At the HSE06 on r2SCAN geometries level, an O atom (bonded to 2 Ga and 2 Zn at 1.86 to 2.10 Å) in amorphous InGaZnO_x (In/Ga/Zn molar ratio 1/3/6) (undefected host, quenched structure no. 8) (remark: such values missed their lab check; a learned potential made the glass) shows a ¹⁷O QCC (C_Q) of 2.63 MHz.

At the HSE06 on r2SCAN geometries level, an O atom (bonded to 3 Ga at 1.80 to 1.91 Å) in amorphous indium-gallium oxide (1:5 In:Ga) (undefected host, quenched structure no. 5) (remark: such values missed their lab check; a learned potential made the glass) shows a ¹⁷O QCC (C_Q) of 4.71 MHz.

At the LAK on r2SCAN geometries level, an O atom (bonded to 1 In and 2 Ga; 2.86 Å from the defect) at an O vacancy (charge +2; the missing O was bonded to 2 In, 1 Ga and 1 Zn; nearest metals In at 2.5 Å, Zn at 2.5 Å, In at 2.6 Å, Ga at 3.1 Å and Ga at 3.1 Å) in amorphous In-Ga-Zn oxide (In:Ga:Zn = 3:2:1) (remark: such values missed their lab check; a learned potential made the glass; the sign means little, as η is near 1) shows a ¹⁷O QCC (C_Q) of 4.33 MHz.

According to r²SCAN, an O atom (bonded to 1 Ga and 3 Zn; 3.42 Å from the defect) at interstitial H (charge +1; as a hydroxyl; nearest metals Zn at 2.4 Å, Zn at 2.6 Å, Ga at 2.6 Å, In at 2.8 Å and Ga at 2.8 Å) in amorphous InGaZnO_x (In/Ga/Zn molar ratio 1/1/2) (remark: such values missed their lab check; a learned potential made the glass) has a ¹⁷O QCC (C_Q) of 3.72 MHz and an asymmetry parameter η of the electric field gradient tensor of 0.12.

At the HSE06 on r2SCAN geometries level, an O atom (bonded to 2 In and 2 Zn at 1.94 to 2.24 Å) in amorphous indium-zinc oxide (1:2 In:Zn) (undefected host, quenched structure no. 5) (remark: such values missed their lab check; a learned potential made the glass) shows a ¹⁷O QCC (C_Q) of 1.73 MHz.

According to r²SCAN, an O atom (neighbours Ga at 1.88 Å (which has 4 O), Ga at 1.91 Å (4 O), Zn at 1.93 Å (3 O); 2.98 Å from the defect) at an O vacancy (charge +2; the missing O was bonded to 2 Ga and 1 Zn; nearest metals Zn at 2.6 Å, Zn at 3.0 Å, Ga at 3.1 Å, Ga at 3.2 Å and Ga at 3.6 Å) in amorphous gallium-zinc oxide (2:1 Ga:Zn) (remark: such values missed their lab check; a learned potential made the glass) has a ¹⁷O QCC (C_Q) of 6.52 MHz and an asymmetry parameter η of the electric field gradient tensor of 0.31.

At the r²SCAN level, an O atom (bonded to 4 In at 2.09 to 2.28 Å) in amorphous indium-zinc oxide (2:1 In:Zn) (undefected host, quenched structure no. 6) (remark: such values missed their lab check; a learned potential made the glass) shows a ¹⁷O QCC (C_Q) of -2.39 MHz and an asymmetry parameter η of the electric field gradient tensor of 0.79.

According to HSE06 on r2SCAN geometries, an O atom (bonded to 1 In, 1 Ga and 2 Zn; 2.88 Å from the defect) at interstitial H (charge -1; as H on metal; nearest metals In at 1.8 Å, In at 2.0 Å, Zn at 2.5 Å, Zn at 2.7 Å and In at 2.9 Å) in amorphous InGaZnO_x (In/Ga/Zn molar ratio 5/1/3) (remark: such values missed their lab check; a learned potential made the glass; usually not the lowest form at this charge) has a ¹⁷O QCC (C_Q) of -1.52 MHz.

At the HSE06 on r2SCAN geometries level, an O atom (bonded to 2 Ga and 1 Zn at 1.82 to 1.92 Å) in amorphous Ga-Zn oxide (Ga:Zn = 5:1) (defect-free, quenched sample 4) (remark: such values missed their lab check; a learned potential made the glass) shows a ¹⁷O QCC (C_Q) of 4.16 MHz.

At the HSE06 on r2SCAN geometries level, an O atom (bonded to 1 In, 1 Ga and 2 Zn; 3.38 Å from the defect) at interstitial H (charge -1; as a hydroxyl; nearest metals Zn at 2.3 Å, In at 2.5 Å, Zn at 2.6 Å, In at 2.8 Å and In at 2.8 Å) in amorphous InGaZnO_x (In/Ga/Zn molar ratio 2/1/3) (remark: such values missed their lab check; a learned potential made the glass; it may ionize in a larger cell; metals trap two of the electrons, and in HSE06 such forms are almost never as stable as charge +1) shows a ¹⁷O QCC (C_Q) of 1.28 MHz.

According to HSE06 on r2SCAN geometries, an O atom (bonded to 1 In, 1 Ga and 1 Zn; 3.72 Å from the defect) at an O vacancy holding one H (charge -1; as H on metal; the missing O was bonded to 2 Ga and 1 Zn; nearest metals Ga at 1.5 Å, Ga at 1.5 Å, Zn at 2.1 Å, Zn at 3.5 Å and Zn at 3.6 Å) in amorphous InGaZnO_x (In/Ga/Zn molar ratio 1/4/1) (remark: such values missed their lab check; a learned potential made the glass; metals trap two of the electrons, and in HSE06 such forms are almost never as stable as charge +1) has a ¹⁷O QCC (C_Q) of 6.01 MHz.

According to r²SCAN, an O atom (bonded to 3 In and 1 Ga at 2.10 to 2.29 Å) in amorphous In-Ga oxide (In:Ga = 2:1) (defect-free, quenched sample 5) (remark: such values missed their lab check; a learned potential made the glass; the sign means little, as η is near 1) has a ¹⁷O QCC (C_Q) of -1.93 MHz and an asymmetry parameter η of the electric field gradient tensor of 0.94.

According to r²SCAN, an O atom (bonded to 1 In and 2 Ga; 3.72 Å from the defect) at interstitial H (charge -1; as H on metal; nearest metals Ga at 1.5 Å, Ga at 2.5 Å, Ga at 2.7 Å, In at 2.9 Å and In at 3.2 Å) in amorphous InGaZnO_x (In/Ga/Zn molar ratio 2/3/1) (remark: such values missed their lab check; a learned potential made the glass; usually not the lowest form at this charge) has a ¹⁷O QCC (C_Q) of 5.69 MHz and an asymmetry parameter η of the electric field gradient tensor of 0.44.

According to LAK on r2SCAN geometries, an O atom (bonded to 1 In, 1 Ga and 1 Zn; to 2 In, 1 Ga and 1 Zn without the defect; 3.11 Å from the defect) at an O vacancy holding one H (charge +1; as H on metal; the missing O was bonded to 4 In; nearest metals In at 2.1 Å, In at 2.3 Å, In at 2.5 Å, In at 2.6 Å and Ga at 3.3 Å) in amorphous InGaZnO_x (In/Ga/Zn molar ratio 4/1/1) (remark: such values missed their lab check; a learned potential made the glass) has a ¹⁷O QCC (C_Q) of 4.26 MHz.

According to r²SCAN, an O atom (bonded to 2 In and 1 Zn; 3.51 Å from the defect) at an O vacancy (charge 0; the missing O was bonded to 4 In; nearest metals In at 1.8 Å, In at 1.9 Å, In at 2.3 Å, In at 2.8 Å and Zn at 3.8 Å) in amorphous InGaZnO_x (In/Ga/Zn molar ratio 3/1/1) (remark: such values missed their lab check; a learned potential made the glass; the structure isn't a minimum in HSE06; includes a lasting rearrangement of the glass) has a ¹⁷O QCC (C_Q) of 5.68 MHz and an asymmetry parameter η of the electric field gradient tensor of 0.44.

According to LAK on r2SCAN geometries, an O atom (bonded to 2 Ga and 2 Zn; 2.77 Å from the defect) at an O vacancy with one H 4.0 Å away (charge -1; as H on metal; the missing O was bonded to 2 Ga and 2 Zn; the metals nearest to the vacant site are Ga at 1.3 Å, Zn at 1.8 Å, Zn at 2.1 Å, Zn at 3.2 Å and Zn at 3.4 Å) in amorphous Ga-Zn oxide (Ga:Zn = 1:1) (remark: such values missed their lab check; a learned potential made the glass; metals trap two of the electrons) has a ¹⁷O QCC (C_Q) of -3.04 MHz.

At the r²SCAN level, an O atom (bonded to 3 Ga; 3.46 Å from the defect) at interstitial H (charge +1; as a hydroxyl; nearest metals Ga at 2.3 Å, In at 2.7 Å, Ga at 3.1 Å, In at 3.3 Å and Ga at 3.3 Å) in amorphous indium-gallium oxide (1:2 In:Ga) (remark: such values missed their lab check; a learned potential made the glass) shows a ¹⁷O QCC (C_Q) of 5.29 MHz and an asymmetry parameter η of the electric field gradient tensor of 0.54.

According to r²SCAN, an O atom (bonded to 1 Ga and 2 Zn; 3.72 Å from the defect) at an O vacancy (charge 0; the missing O was bonded to 1 In and 3 Zn; nearest metals In at 1.8 Å, Zn at 1.9 Å, Zn at 2.1 Å, Zn at 2.7 Å and Zn at 3.7 Å) in amorphous InGaZnO_x (In/Ga/Zn molar ratio 5/1/6) (remark: such values missed their lab check; a learned potential made the glass) has a ¹⁷O QCC (C_Q) of 3.86 MHz and an asymmetry parameter η of the electric field gradient tensor of 0.76.

At the r²SCAN level, an O atom (bonded to 4 Zn; 3.51 Å from the defect) at interstitial H (charge -1; as a hydroxyl; nearest metals Zn at 2.5 Å, Zn at 2.5 Å, Zn at 3.3 Å, Zn at 3.4 Å and Zn at 3.6 Å) in amorphous gallium-zinc oxide (1:5 Ga:Zn) (remark: such values missed their lab check; a learned potential made the glass; it may ionize in a larger cell; metals trap two of the electrons, and in HSE06 such forms are almost never as stable as charge +1) shows a ¹⁷O QCC (C_Q) of 1.85 MHz and an asymmetry parameter η of the electric field gradient tensor of 0.66.

At the LAK on r2SCAN geometries level, an O atom (neighbours Ga at 1.91 Å (which has 5 O), Ga at 2.02 Å (4 O), In at 2.12 Å (6 O), In at 2.43 Å (7 O); 2.51 Å from the defect) at an O vacancy with one H 2.1 Å away (charge -1; as H on metal; the missing O was bonded to 2 Ga and 1 Zn; the metals nearest to the vacant site are Ga at 1.6 Å, Zn at 1.9 Å, Ga at 1.9 Å, Ga at 2.7 Å and Zn at 3.4 Å) in amorphous InGaZnO_x (In/Ga/Zn molar ratio 2/1/1) (remark: such values missed their lab check; a learned potential made the glass; it may ionize in a larger cell; metals trap two of the electrons, and in HSE06 such forms are almost never as stable as charge +1) shows a ¹⁷O QCC (C_Q) of 2.95 MHz and an asymmetry parameter η of the electric field gradient tensor of 0.65.